DFT results

diamond(111), with one H on each top C atom, band of the symmetric Hf-Cl stretch of Cl bonded to Hf (one mode per cell) at the reacting site after the step C-H* + HfCl4 → C-HfCl3* + HCl, 0.9 nm² cell | rev-vdW-DF2 (remark: not checked against measurements; the product may have lower forms; less sure, as it couples to atoms that were held) | integrated IR absorption intensity per cell, polarised along the surface normal 16 km/mol
otherwise H-terminated Si(001)-2×1, band of the C-Si stretch of SiH2 bonded to C and Cl (mixed with the skeletal bend at C bonded to four Si; one mode per cell) at the reacting site after the step SiH2Cl2(g) → SiH2Cl* + Cl* (at the two atoms of one dimer (bare Si and bare C)), computational cell 2.4 nm² in area | r²SCAN+rVV10 (remark: not checked against measurements; this method's intensities are noisy on Si and Ge, and weak ones by twofold or more; the product may have lower forms) | integrated IR absorption intensity per cell, polarised along the surface normal 49 km/mol
hydroxylated (101) face of α-cristobalite SiO2 with 4.9 OH nm⁻² present as single silanols, band of the bend of OH bonded to Hf and Si (the lower in wavenumber of 2 such; one mode per cell) at the reacting site before the step Hf-O-H* + SiCl4 → Hf-O-SiCl3* + HCl (earlier: HfCl4 binds at O-H and loses Cl as HCl, then H2O replaces the grafted group's Cl with OH, releasing HCl (three times)), computational cell 1.6 nm² in area | PBEsol (remark: not checked against measurements; less sure, as it couples to atoms that were held; rough, from few k-points) | absolute IR intensity A per cell (E ∥ surface, both directions summed) 110 km/mol
hydroxylated bixbyite In2O3(111), with 3.4 bridging OH per nm², band of the bend of OH bonded to three In (the lower in wavenumber of 2 such; one mode per cell) at the reacting site before the step O-H* + MoO2Cl2 → O-MoO2Cl* + HCl, 1.8 nm² cell | PBEsol (remark: not checked against measurements) | integrated IR absorption intensity per cell, polarised along the surface normal 0.8 km/mol
hydroxylated α-Al2O3(0001) surface with 15.3 bridging OH groups per nm², band of the bend of OH bonded to two Al (mixed with the symmetric N-C stretch of CH3 bonded to N; rock of CH3 bonded to N; the higher in wavenumber of 2 such; 2 modes per cell) at the reacting site after the step O-H* + SiMe2(NMe2)2 → O-SiMe2(NMe2)* + HNMe2, computational cell 1.4 nm² in area | PBEsol (remark: not checked against measurements; the product may have lower forms) | integrated IR absorption intensity per cell, polarised along the surface normal 25 km/mol
germanium (100)-(2×1) surface with one OH group and one hydrogen atom per dimer and the groups lined up on one side of the row, band of the twist of CH2 bonded to C and N (mixed with the rock of CH3 bonded to C; the lower in wavenumber of 2 such; 2 modes per cell) at the reacting site after the step O-H* + Hf(NEtMe)4 → O-Hf(NEtMe)3* + HNEtMe, computational cell 1.3 nm² in area | r²SCAN+rVV10 (remark: not checked against measurements; this method's intensities are noisy on Si and Ge, and weak ones by twofold or more; the product may have lower forms) | integrated IR absorption intensity per cell, polarised along the surface normal 1.0 km/mol
AlN(10-10) slab with a single H adsorbed on every top-layer N and a single NH2 on every top-layer Al, band of the N-H stretch of weakly hydrogen-bonded NH bonded to three Al (2 modes per cell) at the reacting site before the step N-H* + HfCl4 → N-HfCl3* + HCl, computational cell 0.9 nm² in area | HSE06-D3(BJ) (remark: not checked against measurements) | integrated IR absorption intensity per cell, polarised along the surface normal 35 km/mol
4H-SiC(0001), with one OH on each top Si atom, band of the bend of OH bonded to Si (the higher in wavenumber of 2 such; one mode per cell), 1.0 nm² cell | r²SCAN+rVV10 (remark: not checked against measurements; an idealized termination) | integrated IR absorption intensity per cell, polarised along the surface normal 400 km/mol